Simulation summary

rhombohedral Zn<sub>2</sub>AgMgY<sub>4</sub> (space group R-3m, rhombohedral) / r2SCAN / heat of formation: -0.3 eV/atom
YTiNi2 (space group P4/mmm) / r2SCAN / heat of formation: -0.3 eV/atom
Yb4Cu2Sn5 (space group Pmmn) / r2SCAN / heat of formation: -0.6 eV/atom
orthorhombic PtCaGe<sub>2</sub> (space group Cmcm, orthorhombic) / r2SCAN / heat of formation: -0.8 eV/atom
trigonal AuPd<sub>2</sub>Te<sub>3</sub> (space group P-3m1, trigonal) / r2SCAN / heat of formation: -0.2 eV/atom
orthorhombic Rh<sub>5</sub>NbTi<sub>6</sub> (space group Immm, orthorhombic) / r2SCAN / heat of formation: -0.7 eV/atom
monoclinic VBO<sub>3</sub> (space group P2<sub>1</sub>/m, monoclinic) / r²SCAN+U / heat of formation: -2.6 eV/atom
orthorhombic OsSc<sub>3</sub>C<sub>4</sub> (space group Immm, orthorhombic) / r2SCAN / heat of formation: -0.6 eV/atom